Simulation summary

Within HSE06, K2Ta2WO9 [P3m1] is found to have a calculated energy gap of 3.2 eV.
HgZnAsO4 [P-1] was studied in r2SCAN, where its volume equals 15 Å^3/atom.
LiTlO [R-3m] was studied in rev-vdW-DF2, where its volumetric mass density equals 8.01 g/cm^3 and its energy above the lowest-energy combination of other phases equals 15 meV per atom.
langbeinite-type Rb2Mg2W3O12 was studied in HSE06, where its calculated minimum direct energy gap equals 6.07 eV.